Computed values

At the rVV10 level, an ultrathin sheet of monoclinic ordered PtSe₁.₅Te₀.₅ (P2₁/m) (2 layers thick) shows a calculated band gap of 0.00 eV.
According to r²SCAN, Au_Mg (site 2 of 3) in tetragonal Mg₆LaCu₂ (P4/mmm) (1/24 substitution) has a substitution energy of -1.21 eV.
At the HLE16 level, Zn5S3Se2 (Imm2) shows a calculated smallest direct gap of 3.130 eV.
At the HSE06 level, the (10-10) surface of Ti2CuAl3 (P63/mmc) (4.4 Å film) shows a work function of 4.06 eV.
At the HISS level, O substituting for N in Zr4PN2 (Cmcm) (1 in 8) shows a density of states within about 0.4 eV of the Fermi level of 0.358 states/eV per atom.
At the PBEsol level, neutral Ti_Co (site 2 of 4) in trigonal TiWCo₈Al₂ (P3m1) (cell size N_atoms = 36) shows a density of states within about 0.4 eV of the Fermi level of 1.217 states/eV per atom, a spin polarisation near the Fermi level of -10.16 %, a net spin moment of the cell of 8.536 μB and a largest spin moment on one atom of 0.908 μB.
According to PBEsol, Ge_As (6-fold site) in monoclinic BaAs₂O₆ (C2/c) (1/8 substitution) (remark: doubtful) has a substitution energy of 0.62 eV.
According to HSE06, orthorhombic Ba₂Pt₃ (Cmce) (remark: doubtful: it includes the strain energy of another functional's geometry) has a formation energy of -0.90 eV/atom.
According to rev-vdW-DF2, trigonal Ac₂SiBr₂ (P3̄m1) (remark: doubtful) has a hole mass (harmonic mean over directions) of 0.529 m_e.
According to HSE06, the (101̄0) trigonal Zr₂N surface (P3̄m1) (11.3 Å thick) (remark: doubtful: it includes the strain energy of another functional's geometry) has a surface energy of 2.43 J/m2.
According to PET-OMAD-S (machine-learned potential), K2CdSnS4 (I-4) has a lowest optical phonon at the zone centre (negative if imaginary) of 50.24 cm⁻¹.
At the r2SCAN+rVV10 level, an ultrathin sheet of monoclinic MnS₆F₂ (C2/m) (2 layers thick) (remark: not the ground state) shows an ionization potential of 5.51 eV.